Computed values

When MoTiAl2 [P4/mmm] is calculated with SevenNet-l3i5 (machine-learned potential) (remark: doubtful: the cell is unstable against strain in DFT), the second-order elastic constant C44 is 70.81 GPa and the Voigt-Reuss-Hill Poisson ratio ν_VRH is 0.390. We ran PET-OMAD-S (machine-learned potential) on AuPbAs [P3m1] and found that its second-order elastic constant C44 is 9.84 GPa, its Voigt-Reuss-Hill Poisson ratio ν_VRH is 0.408, its longitudinal sound speed in the polycrystalline material is 2.437 km s⁻¹, its aggregate shear-wave velocity V_S is 0.959 km s⁻¹ and its Debye temperature from elastic wave velocities is 112.4 K. We ran PET-MAD-S 1.6 (machine-learned potential) on LaRuIn5 [P4/mmm] and found that its second-order elastic constant C44 is 45.54 GPa, its Voigt-Reuss-Hill Poisson ratio ν_VRH is 0.233, its longitudinal sound speed in the polycrystalline material is 3.929 km s⁻¹, its aggregate shear-wave velocity V_S is 2.319 km s⁻¹ and its Debye temperature from elastic wave velocities is 265.6 K. When TiMoZn4 [P4/mmm] is calculated with MACE-MPA-0 (machine-learned potential) (remark: doubtful: it relaxed to a cell whose proportions differ from the given one's by over 8%), the second-order elastic constant C44 is 95.60 GPa, the Voigt-Reuss-Hill Poisson ratio ν_VRH is 0.330, the longitudinal sound speed in the polycrystalline material is 5.047 km s⁻¹, the aggregate shear-wave velocity V_S is 2.544 km s⁻¹ and the Debye temperature from elastic wave velocities is 347.1 K.